| Compound | System | Functional | Remark | Result |
|---|---|---|---|---|
| a-HfO2 on a-In2O3 | added Al atom (bonded to 4 O at 1.75 to 1.82 Å; 3.3 Å into the amorphous In2O3 from the interface) at Al on In's site with added H (charge +3; 4.1 Å into the amorphous In2O3 from the interface) in a stack | PBEsol ΔSCF on HSE06 geometries | atoms' shifts narrowly missed their lab check; one small model of the interface; includes a wider rearrangement of the stack | XPS binding energy of Al 2p from the valence-band edge of amorphous In2O3, with single-line calibration to experiment 72.23 eV |
| metal-insulator-metal stack (amorphous Al2O3, TaN(001) electrodes) | Al atom (bonded to 5 O at 1.76 to 2.12 Å; 5.0 Å into the amorphous Al2O3 from the electrode's outer plane) in a stack | PBEsol ΔSCF on r2SCAN geometries | atoms' shifts narrowly missed their lab check; one small model of the interface; the stack has a lower, rebuilt form; the oxide's binding energies are probably too high | Al 2p core-electron binding energy (CEBE) from the Fermi level, with one-line calibration to experiment 76.26 eV |